Calculated properties

[MS2] rhombohedral MgSnO₃ (magnesium metastannate) (R3m) (remark: doubtful: the gap is so narrow that the bands may be crossed or inverted): calculated minimum vertical band gap = 0.451 eV
[DFT-r2SCAN] hexagonal InGaAl₂N₄ (P6̄m2), at 6 GPa: unit-cell parameter a = 3.429 Å, c lattice constant = 8.807 Å, theoretical density = 5.453 g/cm3, average nearest-neighbor distance = 1.980 Å, minimum first-shell distance around In = 1.980 Å, distance from indium to the furthest atom in its first coordination sphere = 1.980 Å